Task: estimate the r2SCAN+rVV10 result for a slab model of the antipolar orthorhombic Pbca Hf$_{0.5}$Zr$_{0.5}$O$_{2}$ (100) surface (free-standing, 6 cation layers) (indexed on a 10.0 × 5.2 × 5.1 Å cell, Hf and Zr in alternate planes, bare) (remark: not checked against measurements).
Answer: tensile surface stress along the 5.06 Å in-plane lattice vector (compression negative) -2.37 N/m, surface stress perpendicular to the 5.06 Å cell edge (tensile positive) 0.72 N/m and shear surface stress abs(f$_{12}$) (axis 1 along the 5.06 Å lattice vector) 0.00 N/m